First-principles data

When CrNbF<sub>6</sub> (P4/mmm, No. 123) is calculated with PET-OMat-S (machine-learned potential), the frequency of the lowest Γ-point optical mode (negative values denote imaginary frequencies) is 23.26 1/cm.
When SrGe<sub>2</sub>Te<sub>3</sub> (Immm, No. 71) is calculated with r²SCAN, the frequency of the lowest Γ-point optical mode (negative values denote imaginary frequencies) is -116.4 1/cm.
We ran PET-OMAD-S (machine-learned potential) on Y4SnWS2 (P2/m) and found that its frequency of the lowest Γ-point optical mode (negative values denote imaginary frequencies) is -90.89 1/cm.
We ran SevenNet-0 (machine-learned potential) on PbWO4 (I41/amd) and found that its frequency of the lowest Γ-point optical mode (negative values denote imaginary frequencies) is 44.73 1/cm.
We ran PET-OMat-S (machine-learned potential) on Al<sub>4</sub>GaN<sub>2</sub>P<sub>3</sub> (R3m, No. 160) and found that its frequency of the lowest Γ-point optical mode (negative values denote imaginary frequencies) is 67.39 1/cm.
We ran PET-OMat-S (machine-learned potential) on CuK<sub>4</sub>P<sub>2</sub> (R-3m, No. 166) and found that its frequency of the lowest Γ-point optical mode (negative values denote imaginary frequencies) is 57.92 1/cm.
When Hg3STe2 (P3m1) is calculated with GAM, the frequency of the lowest Γ-point optical mode (negative values denote imaginary frequencies) is 13.40 1/cm.
When SnTeSe<sub>4</sub> (C2/m, No. 12) is calculated with rev-vdW-DF2, the frequency of the lowest Γ-point optical mode (negative values denote imaginary frequencies) is 49.02 1/cm.
When Sr2In6Sn (P-3m1) is calculated with MACE-MPA-0 (machine-learned potential), the frequency of the lowest Γ-point optical mode (negative values denote imaginary frequencies) is 12.23 1/cm.
When NbMn<sub>2</sub>CuO<sub>6</sub> (R3, No. 146) is calculated with HSE12, the frequency of the lowest Γ-point optical mode (negative values denote imaginary frequencies) is 82.13 1/cm.
We ran PET-OMAD-S (machine-learned potential) on Ga<sub>2</sub>Ta<sub>3</sub>Zr (Fmm2, No. 42) and found that its frequency of the lowest Γ-point optical mode (negative values denote imaginary frequencies) is 80.19 1/cm.
We ran PET-OMat-S (machine-learned potential) on Pb<sub>2</sub>MgSSe<sub>2</sub> (Cmc2<sub>1</sub>, No. 36) and found that its frequency of the lowest Γ-point optical mode (negative values denote imaginary frequencies) is 32.16 1/cm.
When ordered Mg<sub>0.5</sub>Zn<sub>0.5</sub>Se (P4/mmm, No. 123) is calculated with BEEF-vdW, the frequency of the lowest Γ-point optical mode (negative values denote imaginary frequencies) is -30.31 1/cm.
We ran SevenNet-0 (machine-learned potential) on CoMnTi<sub>2</sub>Sb<sub>2</sub> (R3m, No. 160) and found that its frequency of the lowest Γ-point optical mode (negative values denote imaginary frequencies) is 75.71 1/cm.
When Hf4RuAg3 (P4/mmm) is calculated with GGA-PBEsol, the frequency of the lowest Γ-point optical mode (negative values denote imaginary frequencies) is 45.06 1/cm.
We ran PET-MAD-S 1.6 (machine-learned potential) on Pb<sub>2</sub>Ir<sub>2</sub>Mg (Pmmn, No. 59) and found that its frequency of the lowest Γ-point optical mode (negative values denote imaginary frequencies) is 49.19 1/cm.
We ran r2SCAN+D3(BJ) on CBr2OS (P21/c) and found that its frequency of the lowest Γ-point optical mode (negative values denote imaginary frequencies) is 29.08 1/cm, its mean clamped-ion dielectric constant is 3.384 and its long-wavelength refractive index n<sub>∞</sub> averaged over polarisation directions is 1.840.
When Cd2GeO4 (Pbam) is calculated with SevenNet-l3i5 (machine-learned potential), the frequency of the lowest Γ-point optical mode (negative values denote imaginary frequencies) is 74.39 1/cm.
When C<sub>2</sub>H<sub>8</sub>IN (C2/m, No. 12) is calculated with HSE06+D3(BJ), the frequency of the lowest Γ-point optical mode (negative values denote imaginary frequencies) is 40.93 1/cm.
When InPd<sub>2</sub>Sr (Pmmn, No. 59) is calculated with SevenNet-l3i5 (machine-learned potential), the frequency of the lowest Γ-point optical mode (negative values denote imaginary frequencies) is 49.78 1/cm.
When MgInAsSe (R3m) is calculated with GGA-PBEsol, the frequency of the lowest Γ-point optical mode (negative values denote imaginary frequencies) is 45.29 1/cm.
When AlInNSb (P2<sub>1</sub>/m, No. 11) is calculated with GGA-PBEsol, the frequency of the lowest Γ-point optical mode (negative values denote imaginary frequencies) is 21.07 1/cm.
We ran GGA-PBEsol on CdSb<sub>2</sub>O<sub>6</sub> (P-31m, No. 162) and found that its frequency of the lowest Γ-point optical mode (negative values denote imaginary frequencies) is 111.9 1/cm, its mean clamped-ion dielectric constant is 4.259 and its long-wavelength refractive index n<sub>∞</sub> averaged over polarisation directions is 2.064.
When TaZrRuN<sub>2</sub> (R3m, No. 160) is calculated with PET-OMat-S (machine-learned potential), the frequency of the lowest Γ-point optical mode (negative values denote imaginary frequencies) is 88.94 1/cm.
We ran PET-MAD-S 1.6 (machine-learned potential) on Zn<sub>3</sub>Hg<sub>3</sub>S<sub>2</sub>Se<sub>4</sub> (P3m1, No. 156) and found that its frequency of the lowest Γ-point optical mode (negative values denote imaginary frequencies) is 16.85 1/cm.
We ran r2SCAN+rVV10 on ordered MnIr<sub>2</sub>Ga<sub>0.5</sub>Al<sub>0.5</sub> (P4/mmm, No. 123) and found that its frequency of the lowest Γ-point optical mode (negative values denote imaginary frequencies) is 95.64 1/cm.
When PtCo<sub>4</sub>Ti<sub>5</sub> (P4/mmm, No. 123) is calculated with SevenNet-l3i5 (machine-learned potential), the frequency of the lowest Γ-point optical mode (negative values denote imaginary frequencies) is 38.23 1/cm.
We ran GGA-PBEsol on ScAgO2 (P3m1) and found that its frequency of the lowest Γ-point optical mode (negative values denote imaginary frequencies) is -52.78 1/cm, its mean clamped-ion dielectric constant is 5.892 and its long-wavelength refractive index n<sub>∞</sub> averaged over polarisation directions is 2.427.
We ran MACE-MPA-0 (machine-learned potential) on Au<sub>7</sub>Ti<sub>5</sub> (C2/m, No. 12) and found that its frequency of the lowest Γ-point optical mode (negative values denote imaginary frequencies) is 50.82 1/cm.
When monoclinic I1 N3 Pb1 (#11) is calculated with GGA-PBEsol, the frequency of the lowest Γ-point optical mode (negative values denote imaginary frequencies) is 18.76 1/cm, the mean clamped-ion dielectric constant is 6.743, the energy at which optical absorption first reaches 10 per micrometre is 2.352 eV, the reflectivity at 589 nm is 29.75 %, the refractive index at a wavelength of 589 nm is 3.399 and the extinction coefficient k at 589 nm is 0.040.
When Ni2AgCu2 (I4mm) is calculated with EAM (force field), the frequency of the lowest Γ-point optical mode (negative values denote imaginary frequencies) is 75.87 1/cm.
When Nb<sub>5</sub>P (Cmmm, No. 65) is calculated with PET-OMat-S (machine-learned potential), the frequency of the lowest Γ-point optical mode (negative values denote imaginary frequencies) is 23.25 1/cm.